Computed values

| Crystal | Space group | Method | Result |
|---|---|---|---|
| ordered Cs0.5Li0.5AgTe | P-3m1 | DD-r²SCANH | calculated energy gap 1.70 eV |
| BaAg2InSn | I-4m2 | DFT (PBEsol) | lowest Γ-point phonon frequency excluding acoustic modes (imaginary reported as negative) 58.72 cm-1; phonon-induced electrical resistivity parallel to the basal plane at 300 K 18.00 micro-ohm cm; phonon-induced electrical resistivity in the c direction at 300 K 43.90 micro-ohm cm; electron-phonon coupling strength λ 0.514; mean free path of electrons at 300 K 6.361 nm |